{"formula": "hexagonal Ti₂ZnAl₃(101̄0) surface", "sg": "P6₃/mmc", "case": "4.4 Å film", "xc": "GGA-PBEsol", "calculated E_gap [eV]": 0.00}
{"formula": "rhombohedral ordered Mg₀.₂₅Cd₀.₅Zn₀.₂₅S(112̄0) surface", "sg": "R3m", "case": "4.0 Å film", "xc": "HISS", "IP [eV]": 7.07}
{"formula": "orthorhombic CaCu₂O₃(100) surface", "sg": "Pmmn", "case": "6.1 Å film", "xc": "r²SCAN", "D(E) averaged from about 0.2 eV below to about 0.2 eV above EF [states/eV per atom]": 0.713}
{"formula": "ordered W₀.₅Mo₀.₅", "case": "(111)-cut slab, about 7 Å thick, with Ta for the outermost W", "xc": "GGA-PBEsol", "D(E) averaged from about 0.2 eV below to about 0.2 eV above EF [states/eV per atom]": 0.738}
{"formula": "monoclinic Nb₆C₅", "case": "Ta at the Nb position (site 1 of 2), 1 in 18", "xc": "r²SCAN", "D(E) averaged from about 0.4 eV below to about 0.4 eV above EF [states/eV per atom]": 0.336}
{"formula": "tetragonal La₂NbIr₄Ge₃", "sg": "P4̄m2", "case": "neutral vacant La site, 30-atom cell, from the pure elements", "xc": "GGA-PBEsol", "formation energy E_f [eV]": 4.49}
{"formula": "cubic Sc₄Ir₇Ge₆", "sg": "Im3̄m", "case": "W at the Sc position, 1 in 8", "xc": "r2SCAN+SOC", "D(E) averaged from about 0.4 eV below to about 0.4 eV above EF [states/eV per atom]": 0.424}
{"formula": "Mg2NiO3", "sg": "P-3m1", "case": "(11-20) surface, 4.5 Å film", "xc": "PBEsol+SOC", "IP [eV]": 3.90}
{"formula": "HfTi3Ni2Si4", "sg": "Amm2", "xc": "MACE-MPA-0 (machine-learned potential)", "shear modulus (VRH average) [GPa]": 86.23, "isotropic Young's modulus in the Voigt–Reuss–Hill (VRH) scheme [GPa]": 219.8, "maximum phonon frequency at Γ (simulation cell) [cm⁻¹]": 400.9, "mixing energy relative to Ti₂NiSi₂ and Hf₂NiSi₂ in the P4/mbm structure [meV atom⁻¹]": 1.327, "νH": 0.274, "longitudinal sound velocity vl (polycrystalline) [km/s]": 6.575}
{"formula": "tetragonal Sc₂CuGa₂", "sg": "P4/mbm", "case": "neutral Ga-on-Sc antisite defect, 30-atom cell", "xc": "GGA-PBEsol", "D(E) averaged from about 0.4 eV below to about 0.4 eV above EF [states/eV per atom]": 0.623}
{"formula": "trigonal Rh₂Pd₇", "sg": "P3̄1m", "xc": "GGA-PBEsol", "incompressibility [GPa]": 223}
{"formula": "CsHgBrI2", "sg": "P21/m", "case": "(100) surface, 7.8 Å film", "xc": "TASK", "electron affinity (EA) [eV]": 2.91}